DFT-PBEsol run on single Ru adatom on Ir-substituted Ta(110) (Ir in 1/4 of the top layer) (remark: not checked against measurements; the added element's arrangement is assumed) finished: minimum activation energy for surface diffusion by hopping = 0.911 eV, exchange diffusion barrier with a surface atom = 0.833 eV
r2SCAN + SOC run on LaOs₄Sb₁₂ (space group Im3̄, no. 204), r2SCAN structure finished: vF (Fermi-surface average) = 1.98 ×10⁵ m/s